Calculated properties

crystal; symmetry; case; theory; result
CrSnVO6; P42nm; -; r²SCAN+U; "modulus of rigidity (G) 104 GPa; Young's modulus E 271 GPa; negative ratio of transverse to axial strain 0.29; crystal density 5.56 g/cm³; inverse volume compressibility 217 GPa; Ranganathan–Ostoja-Starzewski anisotropy index 2.0"
Sr(VO)2(PO4)2·4H2O; No. 9; -; r²SCAN+U; "Pugh's ratio B/G 2.07; longitudinal speed of sound 6.47 km s⁻¹; transverse sound velocity 3.51 km s⁻¹; average acoustic velocity 3.91 km s⁻¹; Debye characteristic temperature 551 K; minimum lattice contribution to the thermal conductivity 1.7 W/m-K"
Sc2Ni2Sn; Immm; 119Sn Mössbauer spectrum; r2SCAN meta-GGA; "δ_IS (Sn, rel. to CaSnO3 or SnO2) 1.50 mm/s; quadrupole splitting ΔE_Q of Sn -0.81 mm/s; EFG tensor eigenvalue V_zz for Sn 9.56 ×10²¹ V/m²; Sn quadrupolar asymmetry parameter η_Q 0.40"
BaMg6Ag2; P4/mmm; -; r2SCAN meta-GGA; "width of the hyperbolic frequency range 0.00 eV; average interband ε₂ between 800 and 2500 nm 42"
Li3PrPm2Te6; No. 12; -; r²SCAN+rVV10; "mean atoms-in-molecules (AIM) basin volume for Li 4.4 Å3; mean atoms-in-molecules (AIM) basin volume for Pr 21.8 Å3; mean atoms-in-molecules (AIM) basin volume for Pm 20.4 Å3; mean atoms-in-molecules (AIM) basin volume for Te 47.4 Å3"
Fr2VCl5; No. 123; -; r²SCAN+U+rVV10; splitting between the top valence band and the next same-spin band 0.00 eV
SrAg5Zn2; No. 71; -; r2SCAN meta-GGA; "interband contribution to ε_2 at 3 eV 2.6; interband contribution to ε_2 at 5 eV 4.4"
Sc4AuSiN; Cmcm; -; r2SCAN meta-GGA; "shortest Sc–N bond length 2.16 Å; shortest Sc–Au bond length 2.66 Å; shortest Sc–Si bond length 2.76 Å"
AlVO4; No. 30; -; r2SCAN meta-GGA; CBM effective mass 10.00 m0
LaIr2B2; No. 70; -; r2SCAN meta-GGA; "La 5d partial density of states at the Fermi level per eV per La atom 0.79; La 4f partial density of states at the Fermi level per eV per La atom 0.084; Ir 5d partial density of states at the Fermi level per eV per Ir atom 0.30; B 2p partial density of states at the Fermi level per eV per B atom 0.18"
Zr2CoPd; No. 38; -; r2SCAN meta-GGA; net magnetization 0.00 μB/atom
ScCrO3; P213; -; r²SCAN+U; B_0 203 GPa